Simulation summary

We ran DFT (PBEsol) on O at a vacancy of Pd near Pd on Al's site in Al3Pd2 in P-3m1 (one Al(2d) atom replaced) (remark: not checked against measurements) and found that its formation energy relative to that of interstitial O next to a vacancy of Al, vacancy on the 2d Al site is -0.69 eV.